Computed values

When TiS (P-6m2, #187) is calculated with r²SCAN, the average phonon wavenumber is 288 cm⁻¹, the Debye temperature from the mean phonon frequency is 553 K, the width of the largest phonon bandgap is 0 cm⁻¹, the zero-point vibrational energy is 53.6 meV atom⁻¹ and the heat capacity per unit mass at constant volume and 298 K is 0.529 J g⁻¹ K⁻¹.

When Bi12NiO20 (C2, #5) is calculated with r²SCAN+U, the mean phonon frequency ⟨ω⟩ for Bi atoms is 100 cm⁻¹, the mean phonon frequency ⟨ω⟩ for Ni atoms is 246 cm⁻¹ and the mean phonon frequency ⟨ω⟩ for O atoms is 350 cm⁻¹.

When EuTl2 (P63/mmc) is calculated with r²SCAN, the mean phonon frequency ⟨ω⟩ for Eu atoms is 70 cm⁻¹ and the mean phonon frequency ⟨ω⟩ for Tl atoms is 69 cm⁻¹.

When ZnSnSbAs (Cc, #9) is calculated with r²SCAN+rVV10, the average phonon wavenumber is 143 cm⁻¹, the Debye temperature from the mean phonon frequency is 274 K, the width of the largest phonon bandgap is 13 cm⁻¹, the zero-point vibrational energy is 26.6 meV atom⁻¹ and the heat capacity per unit mass at constant volume and 298 K is 0.250 J g⁻¹ K⁻¹.

We ran r²SCAN+rVV10 on Bi2MnS4 (Fd-3m, #227) and found that its mean phonon frequency ⟨ω⟩ for Bi atoms is 75 cm⁻¹, its mean phonon frequency ⟨ω⟩ for Mn atoms is 152 cm⁻¹ and its mean phonon frequency ⟨ω⟩ for S atoms is 203 cm⁻¹.

We ran r²SCAN+rVV10 on Sb2AsSe2 (C2/m) and found that its average phonon wavenumber is 124 cm⁻¹, its Debye temperature from the mean phonon frequency is 239 K, its width of the largest phonon bandgap is 9 cm⁻¹, its zero-point vibrational energy is 23.1 meV atom⁻¹ and its heat capacity per unit mass at constant volume and 298 K is 0.252 J g⁻¹ K⁻¹.

We ran r²SCAN on Sc4TiN4 (I4/m, #87) and found that its mean phonon frequency ⟨ω⟩ for Sc atoms is 282 cm⁻¹, its mean phonon frequency ⟨ω⟩ for Ti atoms is 241 cm⁻¹ and its mean phonon frequency ⟨ω⟩ for N atoms is 471 cm⁻¹.

We ran r²SCAN on CrB-type HfAl (Cmcm) and found that its mean phonon frequency ⟨ω⟩ for Hf atoms is 112 cm⁻¹ and its mean phonon frequency ⟨ω⟩ for Al atoms is 290 cm⁻¹.

When Cu3PtO6 (R3, #146) is calculated with r²SCAN, the mean phonon frequency ⟨ω⟩ for Cu atoms is 227 cm⁻¹, the mean phonon frequency ⟨ω⟩ for Pt atoms is 194 cm⁻¹ and the mean phonon frequency ⟨ω⟩ for O atoms is 444 cm⁻¹.

When Cu2(OH)3Cl (P21/m, #11) is calculated with r²SCAN+rVV10, the mean phonon frequency ⟨ω⟩ for Cu atoms is 197 cm⁻¹, the mean phonon frequency ⟨ω⟩ for O atoms is 467 cm⁻¹, the mean phonon frequency ⟨ω⟩ for H atoms is 1658 cm⁻¹ and the mean phonon frequency ⟨ω⟩ for Cl atoms is 133 cm⁻¹.

When Yb2Sn (P63/mmc, #194) is calculated with r²SCAN, the mean phonon frequency ⟨ω⟩ for Yb atoms is 74 cm⁻¹ and the mean phonon frequency ⟨ω⟩ for Sn atoms is 102 cm⁻¹.

When SrSnF6 (R-3) is calculated with r²SCAN, the mean phonon frequency ⟨ω⟩ for Sr atoms is 144 cm⁻¹, the mean phonon frequency ⟨ω⟩ for Sn atoms is 225 cm⁻¹ and the mean phonon frequency ⟨ω⟩ for F atoms is 273 cm⁻¹.